Computed values

We ran RPBE//r2SCAN+rVV10 on the reaction Ta(NMe2)5 → Ta(NMe2)4* + NMe2* (dissociative adsorption) on bare monoclinic HfO2(-111) (1.31 nm² cell) (remark: r2SCAN+rVV10 missed its lab check on barriers; a higher saddle may lie on the way; a lower path may exist) and found that its activation energy from the adsorbed state is 1.25 eV, its ΔE_TS with reactants at infinite separation as reference is 2.51 eV, its reverse barrier is 1.52 eV and its effective energy barrier (largest climb from any state to any later state on the path) is 2.51 eV.
When the etch step (*O)3Si(NH2) + HCl(g) → (*O)2SiCl(NH2) + *OH (HCl breaking the Si-O back bond) on α-cristobalite SiO₂(101) with 4.9 × 10¹⁴ NH₂ cm⁻² (1.63 nm² supercell) is calculated with HSE06-D3(BJ)//r2SCAN+rVV10 with a ωB97M-V cluster correction (remark: r2SCAN+rVV10 missed its lab check on barriers; a higher saddle may lie on the way; a proton is already shared or passed in the adsorbed state; the surface is metastable, as it has a lower form), the activation energy from the adsorbed state is 1.77 eV.
When the etch step NF3(g) → F (on 1 Si) + NF2 (on 1 Si) (NF3 breaking its N-F bond) on Si(111)-(2×2) adatom and rest-atom structure, clean (surface unit cell of 1.54 nm²) is calculated with rev-vdW-DF2//r2SCAN+rVV10 (remark: not checked against measurements), the activation energy from the adsorbed state is 0.22 eV, the saddle-point energy relative to the separated reactants is 0.03 eV, the reverse barrier is 4.72 eV and the overall activation barrier (maximum energy increase from any state to a subsequent one) is 0.22 eV.
When the reaction O-H* + SiH(NMe2)3 → O-SiH(NMe2)2* + HNMe2 (first ligand exchange) on hydroxylated α-Al₂O₃ (0001) with terminal and bridging OH densities of 5.1 and 5.1 nm⁻² respectively (surface cell area 1.37 nm²) is calculated with rev-vdW-DF2//r2SCAN+rVV10 (remark: r2SCAN+rVV10 missed its lab check on barriers; a lower path may exist), the activation energy from the adsorbed state is 0.97 eV, the ΔE_TS with reactants at infinite separation as reference is 0.08 eV, the E_b,rev referenced to the adsorbed products is 1.45 eV and the overall energy barrier including desorption (largest rise from any state to a later one) is 0.97 eV.
We ran r2SCAN+rVV10 on the reaction GeH3(g) + H* → GeH4(g) (abstraction by a radical) at a surface Ge atom on Ge(110):H (surface cell area 1.36 nm²) (remark: this method missed its lab check on barriers; no saddle was found) and found that its ΔE‡ (from the start of the path) is 0.00 eV and its overall energy barrier including desorption (largest rise from any state to a later one) is 0.16 eV.
We ran HSE06-D3(BJ)//r2SCAN+rVV10 with a ωB97M-V cluster correction on the reaction B(C2H5)2* → BH(C2H5)* + C2H4(g) (β-hydride elimination; the group's β H atom goes to the B atom that bore the alkyl) at the two atoms of one dimer (Ge-B(C2H5)2 and Ge-H) on otherwise H-covered Si(001)-2×1, with its top layer of Ge (2.36 nm² cell) (remark: not checked against measurements; no saddle was found) and found that its activation energy E_a is 1.66 eV.
We ran rev-vdW-DF2 on r2SCAN+rVV10 geometries on the reaction Mg-O + NH3 → Mg-NH2 + H-O of one molecule with one Mg-O bond in amorphous phase of CaMgSi₂O₆ (typical site, 1.99 Å Mg–O bond between the attacked Mg (bonded to 5 O) and the leaving O (bonded to 1 Si, 1 Mg and 1 Ca, at 101° and 114° to the bond)) (remark: barely checked against measurements; a learned potential made the glass; other bonds change too; probably about 0.2 eV too low, to judge by coupled cluster on molecules; the search is unsure in glasses with a metal; includes the molecule's move from another atom, where it may react more easily; the product is barely a minimum) and found that its barrier to reaction from the molecule's energetically most favourable state beside the bond is 2.00 eV.
When the etch step (*N)2(*NH)SiH + HF(g) + H2O(g) → (*N)2(*NH)SiF + H2(g) + H2O(g) (HF replacing H, with H2O as the proton's relay) on (0001) surface of β-Si₃N₄ terminated by NH₂ (6.0 nm⁻²) and NH (6.0 nm⁻²) (1.50 nm² supercell) is calculated with HSE06-D3(BJ)//r2SCAN+rVV10 with a CCSD(T) cluster correction (remark: r2SCAN+rVV10 missed its lab check on barriers; a higher saddle may lie on the way), the activation energy from the adsorbed state is 2.46 eV.
We ran ωB97M-V//r2SCAN+rVV10 on the ligand transfer F* + BBr3 → Br* + BFBr2, which hands Br to a top In atom (originally bonded to 6 F) on InF3(01-12) (1.17 nm² cell) (remark: r2SCAN+rVV10 missed its lab check on barriers; no saddle was found) and found that its activation energy from the adsorbed state is 0.34 eV.
We ran r2SCAN on r2SCAN+rVV10 geometries on the reaction Si-O + HBr → Si-Br + H-O of one molecule with one Si-O bond in amorphous phase of La₂Si₂O₇ (scission of a representative 1.66 Å bond, with 4 O around the attacked silicon and 2 Si subtending 118° at the leaving oxygen) (remark: barely checked against measurements; a learned potential made the glass; other bonds change too; probably about 0.2 eV too low, to judge by coupled cluster on molecules; the search is unsure in glasses with a metal; the highest of 3 saddles; includes the molecule's move from another atom, where it may react more easily; next to no barrier is left with zero-point energy; a higher saddle may lie on the way) and found that its barrier to reaction from the molecule's energetically most favourable state beside the bond is 0.01 eV.
When the reaction N2H4(g) + H* → N2H3* + H2(g) (exchange with a surface group; the molecule's H atom bonds to the surface group's H atom, and the rest of the molecule stays on the surface) at a surface Al atom on otherwise clean AlN(10-10) (1.23 nm² cell) is calculated with RPBE//r2SCAN+rVV10 (remark: not checked against measurements; a higher saddle may lie on the way; the barrier may be largely the molecule's release from another site; the saddle covers only a later part of the step; the saddle may be that of another motion), the activation energy from the adsorbed state is 1.32 eV, the saddle-point energy relative to the reactant asymptote is -0.55 eV and the overall energy barrier including desorption (largest rise from any state to a subsequent one) is 1.32 eV.
When the reaction WCl4* → WCl3* + Cl* (further dissociation; following WCl5 → WCl4* + Cl*; the grafted W is bonded to four Rh of the surface) on pristine Rh(111) surface (surface cell area 0.99 nm²) is calculated with RPBE//r2SCAN+rVV10 (remark: not checked against measurements; its electronic state is in doubt; r2SCAN+rVV10's magnetism here may be an artefact), the barrier height is 0.26 eV.
We ran rev-vdW-DF2//r2SCAN+rVV10 on the reaction Sb(CH3)3(g) → Sb(CH3)2* + CH3* (dissociative adsorption; Sb(CH3)2 goes to the P atom and CH3 to the In atom) at two bonded surface atoms (bare In and bare P) on clean InP(111)A-2×2 (1.80 nm² cell) (remark: r2SCAN+rVV10 missed its lab check on barriers; a higher saddle may lie on the way; a spin crossing wasn't calculated; its electronic state is in doubt; the path was followed in a higher electronic state) and found that its activation energy from the adsorbed state is 1.63 eV, its ΔE_TS with reactants at infinite separation as reference is 1.02 eV and its backward barrier from an intermediate is 1.32 eV.
We ran RPBE//r2SCAN+rVV10 on the reaction PH3(g) + CH3* → PH2* + CH4(g) (exchange with a surface group; the molecule's H atom bonds to the surface group's C atom, and the rest of the molecule stays on the surface) at a surface In atom at the trench's edge on β2(2×4) InAs (001) slab with an otherwise bare surface (As-H at a neighbouring site, 2.96 nm² periodic surface cell) (remark: not checked against measurements) and found that its activation energy from the adsorbed state is 1.21 eV, its ΔE_TS with reactants at infinite separation as reference is 1.13 eV and its E_b,rev referenced to the adsorbed products is 1.41 eV.
We ran HSE06-D3(BJ)//r2SCAN+rVV10 on the reaction Zn(C2H5)2(g) → ZnC2H5* + C2H5* (dissociative adsorption; ZnC2H5 goes to the As atom and C2H5 to the Ga atom) at two top atoms that face each other across a trough (bare Ga and bare As) on clean (110) surface of GaAs (surface cell area 1.35 nm²) (remark: r2SCAN+rVV10 missed its lab check on barriers) and found that its activation energy from the adsorbed state is 0.06 eV, its ΔE_TS with reactants at infinite separation as reference is -1.08 eV, its reverse barrier is 0.22 eV and its effective energy barrier (largest climb from any state to any later state on the path) is 0.06 eV.
When the reaction O-TaCl4* + H2O → O-TaCl3(OH)* + HCl (co-reactant's ligand exchange; following O-H* + TaCl5 → O-TaCl4* + HCl; the grafted Ta is bonded to one O of the surface; one surface proton has also moved) on amorphous Ta₂O₅ with a surface OH density of 4.7 nm⁻² (1.27 nm² surface cell) is calculated with RPBE//r2SCAN+rVV10 (remark: r2SCAN+rVV10 missed its lab check on barriers; one patch of a glass that a learned potential made; the barrier may be largely the molecule's release from another site; the reference surface relaxed to a lower form), the activation energy from the adsorbed state is 0.59 eV, the saddle-point energy relative to the reactant asymptote is 0.20 eV, the reverse activation barrier E_a,r with respect to the adsorbed products is 0.19 eV and the overall energy barrier including desorption (largest rise from any state to a subsequent one) is 0.68 eV.
When the reaction H(g) + F* → HF(g) (abstraction by a radical) at a surface Si atom on otherwise H-terminated 4H-SiC(112̄0) (C-H at a neighbouring site, 1.07 nm² periodic surface cell) is calculated with rev-vdW-DF2//r2SCAN+rVV10 (remark: r2SCAN+rVV10 missed its lab check on barriers; a barrierless path may exist; a lower path may exist), the activation energy from the adsorbed state is 1.26 eV, the ΔE_TS with reactants at infinite separation as reference is 1.19 eV, the E_b,rev referenced to the adsorbed products is 1.01 eV and the overall energy barrier including desorption (largest rise from any state to a later one) is 1.26 eV.
When the reaction Si-O + HBr → Si-Br + H-O of one molecule with one Si-O bond in amorphous MgSiO3 (at one 1.64 Å bond picked for a low transition state, with the attacked Si bonded to 4 O, and the leaving O to 1 Si and 2 Mg at angles of 116° and 134° to the bond) is calculated with r2SCAN+rVV10 (remark: barely checked against measurements; a learned potential made the glass; other bonds change too; probably about 0.2 eV too low, to judge by coupled cluster on molecules; the search is unsure in glasses with a metal; the highest of 2 saddles; includes the molecule's move from another atom, where it may react more easily; next to no barrier is left with zero-point energy; a higher saddle may lie on the way), the barrier to reaction from the molecule's energetically most favourable state beside the bond is 0.04 eV.
We ran r2SCAN+rVV10 on the reaction CH3* + H* → CH4(g) (recombinative desorption) at two bonded surface atoms (Ga-CH3 and N-H) on otherwise clean GaN(10-10), with one Si atom in the nearest like top site that isn't bonded to the site (1.32 nm² cell) (remark: this method missed its lab check on barriers) and found that its barrier height is 2.38 eV and its E_b,rev referenced to the adsorbed products is 1.00 eV.
We ran r2SCAN on r2SCAN+rVV10 geometries on the reaction Si-O + NH3 → Si-NH2 + H-O of one molecule with one Si-O bond in amorphous phase of HfSiO₄ (for the bond with the lowest-lying transition state identified) (remark: barely checked against measurements; a learned potential made the glass; probably about 0.2 eV too low, to judge by coupled cluster on molecules; the search is unsure in glasses with a metal; the attacked bond doesn't fully break; includes the molecule's move from another atom, where it may react more easily) and found that its barrier to reaction from the molecule's energetically most favourable state beside the bond is 1.68 eV.
We ran RPBE//r2SCAN+rVV10 on the reaction GaCl3(g) → GaCl2* + Cl* (dissociative adsorption; GaCl2 goes to the In atom and Cl to the N atom) at two top atoms that face each other across a trough (bare In and bare N) on clean InN(10-10) (1.61 nm² cell) (remark: r2SCAN+rVV10 missed its lab check on barriers; a carrier lies partly on the slab's underside) and found that its activation energy from the adsorbed state is 2.01 eV, its ΔE_TS with reactants at infinite separation as reference is -0.12 eV and its reverse barrier is 0.09 eV.
We ran ωB97M-V//r2SCAN+rVV10 on the reaction O-H* + O-InMe(dmp)* → (O)2In(dmp)* + CH4 (later ligand exchange; following O-H* + InMe2(dmp) → O-InMe(dmp)* + CH4; the grafted In is bonded to one O and one OH of the surface; dmp = 3-dimethylaminopropyl) on hydroxylated bixbyite In₂O₃(111) with 3.4 bridging OH/nm² (surface cell area 1.78 nm²) (remark: r2SCAN+rVV10 missed its lab check on barriers; a lower path may exist; may be largely strain) and found that its barrier height is 1.94 eV and its backward barrier from an intermediate is 0.84 eV.
We ran r2SCAN+rVV10 on the reaction Na-O + NH3 → Na-NH2 + H-O of one molecule with one Na-O bond in amorphous phase of Na₂Si₂O₅ (one representative site: d(Na–O) = 2.24 Å, attacked Na neighbors 5 O, leaving O neighbors 1 Si + 3 Na, ∠Na–O–X = 86°, 116°, 120° from this bond) (remark: barely checked against measurements; a learned potential made the glass; other bonds change too; probably about 0.2 eV too low, to judge by coupled cluster on molecules; the search is unsure in glasses with a metal; the attacked bond doesn't fully break; a higher saddle may lie on the way) and found that its barrier to reaction from the molecule's energetically most favourable state beside the bond is 1.59 eV.
We ran HSE06-D3(BJ)//r2SCAN+rVV10 on the etch step *GaCl + HCl(g) → *GaCl-Cl + H (on 1 N), where Cl is shared with Ga and Ga (HCl splitting its H-Cl bond) on GaN(0001), with three Cl for every four top Ga atoms (at a site where one Ga atom starts bonded to N at 1.94, N at 1.95, N at 1.97, Cl at 2.17 Å, 1.05 nm² cell) (remark: not checked against measurements; a higher saddle may lie on the way; a lower path may exist; the polar slab has an unscreened field; the saddle covers only a later part of the step) and found that its activation energy from the adsorbed state is 2.05 eV, its saddle-point energy relative to the separated reactants is 1.83 eV and its overall activation barrier (maximum energy increase from any state to a subsequent one) is 2.05 eV.